{"formula": "Pb2ZrTiO6", "sg": "Imm2", "xc": "PBEsol", "lattice constant a [Å]": 5.722, "lattice constant b [Å]": 8.024, "lattice constant c [Å]": 5.803, "density [g/cm³]": 8.096, "mean distance to the nearest neighbour [Å]": 2.035}
{"formula": "2H beta-gallium selenide", "case": "(0001) biaxial strain, ε = +1.6%", "xc": "PBE+D3(BJ)", "lattice constant a [Å]": 3.830, "lattice constant c [Å]": 15.80, "density [g/cm³]": 4.921, "mean distance to the nearest neighbour [Å]": 2.470, "shortest distance from Ga to its first shell of neighbours [Å]": 2.447, "longest distance from Ga to its first shell of neighbours [Å]": 2.494, "experiment": "unstrained GaSe (hexagonal, P63/mmc): density 5.03 g/cm³; unstrained GaSe (β (GaS type), P63/mmc): a = 3.755 Å (β assignment uncertain)"}
{"formula": "ordered Sn0.125Ge0.25Si0.625", "sg": "P3m1, No. 156", "case": "pressurized to 2 GPa", "xc": "r2SCAN", "lattice constant a [Å]": 3.933, "lattice constant c [Å]": 13.02, "density [g/cm³]": 3.850, "mean distance to the nearest neighbour [Å]": 2.389, "shortest distance from Si to its first shell of neighbours [Å]": 2.340, "longest distance from Si to its first shell of neighbours [Å]": 2.579}
{"formula": "ordered Cs0.5Rb0.5BiF4", "sg": "P2/m, No. 10", "case": "(010) biaxial strain, ε = -0.5%", "xc": "PBEsol", "lattice constant a [Å]": 7.207, "lattice constant b [Å]": 4.193, "lattice constant c [Å]": 7.837, "density [g/cm³]": 5.810, "mean distance to the nearest neighbour [Å]": 2.399, "shortest distance from F to its first shell of neighbours [Å]": 2.228}
{"formula": "WGeSi", "sg": "Ibam", "case": "-1.2% uniaxial strain along [010]", "xc": "r2SCAN", "lattice constant a [Å]": 8.003, "lattice constant b [Å]": 9.156, "lattice constant c [Å]": 4.625, "density [g/cm³]": 11.15, "mean distance to the nearest neighbour [Å]": 2.596, "shortest distance from Si to its first shell of neighbours [Å]": 2.595}
{"formula": "MoSeTe", "sg": "P3m1, No. 156", "xc": "rev-vdW-DF2", "lattice constant a [Å]": 3.418, "lattice constant c [Å]": 27.07, "density [g/cm³]": 7.335, "mean distance to the nearest neighbour [Å]": 2.611, "shortest distance from Te to its first shell of neighbours [Å]": 2.719, "longest distance from Te to its first shell of neighbours [Å]": 2.722}
{"formula": "ordered W0.75Mo0.25Te2", "sg": "P-6m2, No. 187", "xc": "rVV10", "lattice constant a [Å]": 3.597, "lattice constant c [Å]": 28.50, "density [g/cm³]": 8.673, "mean distance to the nearest neighbour [Å]": 2.768}
{"formula": "Al6NbTi", "sg": "C2/m, No. 12", "xc": "PBEsol", "lattice constant a [Å]": 9.391, "lattice constant b [Å]": 3.815, "lattice constant c [Å]": 7.637, "density [g/cm³]": 4.023, "mean distance to the nearest neighbour [Å]": 2.695, "β of the conventional cell [°]": 114.1}
{"formula": "Pb3F5I", "sg": "Cmc21", "case": "at 4.5 GPa", "xc": "PBEsol", "lattice constant a [Å]": 4.166, "lattice constant b [Å]": 7.226, "lattice constant c [Å]": 21.59, "density [g/cm³]": 8.621, "mean distance to the nearest neighbour [Å]": 2.498}
{"formula": "Cd3K2Te4", "sg": "P-43m, No. 215", "case": "pressurized to 1 GPa", "xc": "PBEsol", "lattice constant a [Å]": 6.949, "density [g/cm³]": 4.582, "mean distance to the nearest neighbour [Å]": 2.977, "experiment": "Cd3K2Te4 (orthorhombic) at ambient pressure: density 4.93 g/cm³ (193 K, X-ray density)"}
{"formula": "NiPtFeMn", "sg": "Pmmm, No. 47", "case": "[100] axis strained uniaxially by -1.5%", "xc": "PBE", "lattice constant a [Å]": 3.604, "lattice constant b [Å]": 3.810, "lattice constant c [Å]": 3.817, "density [g/cm³]": 11.55, "mean distance to the nearest neighbour [Å]": 2.622, "shortest distance from Fe to its first shell of neighbours [Å]": 2.622}
{"formula": "ordered Sc0.25In0.25Al0.5N", "sg": "I-4, No. 82", "case": "(001) biaxial strain, ε = -2%", "xc": "PBEsol", "lattice constant a [Å]": 4.593, "lattice constant c [Å]": 9.319, "density [g/cm³]": 4.557, "mean distance to the nearest neighbour [Å]": 1.949, "shortest distance from In to its first shell of neighbours [Å]": 2.148, "longest distance from In to its first shell of neighbours [Å]": 2.148}